Calculated properties

At the r²SCAN+U+rVV10 level, Fe2KRbBr8 (P-1) shows a nearest neighbours (Fe–Br) of 2.35 Å, a nearest neighbours (K–Br) of 3.24 Å and a nearest neighbours (Rb–Br) of 3.37 Å.
According to r²SCAN, Ca4PtAu2 (R-3m) has a nearest neighbours (Ca–Au) of 3.03 Å and a nearest neighbours (Ca–Pt) of 3.04 Å.
At the r²SCAN level, Co2CaBP (I4mm) shows a nearest neighbours (Co–B) of 1.99 Å, a nearest neighbours (Co–P) of 2.16 Å and a nearest neighbours (Ca–P) of 2.96 Å.
At the r²SCAN level, ZnPdIr2Mg2Y3 (Amm2) shows a nearest neighbours (Pd–Zn) of 2.65 Å, a nearest neighbours (Mg–Pd) of 2.69 Å, a nearest neighbours (Ir–Zn) of 2.78 Å and a nearest neighbours (Y–Ir) of 2.93 Å.